{"compound": "zinc gallium aluminum oxide Zn2GaAl3O8", "space_group": "R-3m, no. 166", "method": "DFT-HSE06", "theoretical band gap [eV]": 5.54}
{"compound": "CdSnN2", "space_group": "I-42d", "method": "DFT-HSE06", "theoretical band gap [eV]": 0.65}
{"compound": "intermetallic Ti3Cu", "space_group": "I4/mmm, no. 139", "method": "HISS", "theoretical band gap [eV]": 0.00}
{"compound": "fluorite-type CoSi2", "system": "+3% equibiaxial strain in (110)", "method": "SCAN+rVV10", "theoretical band gap [eV]": 0.00}
{"compound": "intermetallic Sc6Ir3Cu2Ag", "space_group": "Immm, no. 71", "method": "DFT-HSE06", "theoretical band gap [eV]": 0.00}
{"compound": "Ca2Ge2TeSe3", "space_group": "Pm", "method": "DFT-HSE06", "theoretical band gap [eV]": 1.88}
{"compound": "L12 MnNi3", "system": "uniaxial strain ε = +2% along [110]", "expt.": "unstrained MnNi3 (ordered fcc, Pm-3m): band gap 0 eV (metallic, no gap)", "method": "DFT-r2SCAN", "theoretical band gap [eV]": 0.00}
{"compound": "AgMn2TlTe4", "space_group": "I-42m", "method": "DFT-HSE06", "theoretical band gap [eV]": 1.39}
{"compound": "rhodium antimonide Rh2Sb", "space_group": "Fm-3m, no. 225", "method": "WC", "theoretical band gap [eV]": 0.00}
{"compound": "lanthanum nickel palladium arsenide LaNiPdAs2", "space_group": "I-4m2, no. 119", "system": "+1.5% biaxial strain in (110), no Poisson relaxation", "method": "DFT-HSE06", "theoretical band gap [eV]": 0.00}
{"compound": "indium gallium aluminum phosphide In2GaAlP4", "space_group": "R3m, no. 160", "system": "lattice fixed to that of In2GaAlAs4", "expt.": "unstrained Al0.25Ga0.25In0.5P (alloy, F-43m): band gap 2.25 eV (disordered alloy, at direct-indirect crossover composition)", "method": "PBE0+SOC", "theoretical band gap [eV]": 1.81}
{"compound": "Ga2SeTeS", "space_group": "Cc", "method": "DFT-HSE06", "theoretical band gap [eV]": 1.82}